Calculated properties

Q: What does PBE give for HfWNbC3 (space group P3m1)?
A: The ρ is 11.99 g/cm³, the nearest-neighbor distance averaged over all atoms is 2.230 Å, the lattice parameter a is 3.181 Å, the c-axis lattice parameter is 7.766 Å and the mean distance between the niobium site and the 6 closest atoms is 2.250 Å.

Q: What does r2SCAN+D3(BJ)-ATM give for indium aluminum magnesium oxide (InAlMgO$_{4}$) (space group R3m) (strained +1.5% in shear between [11$\bar{2}$0] and [0001]) (remark: doubtful)?
A: The directionally averaged hole effective mass (harmonic mean) is 2.465 m_e.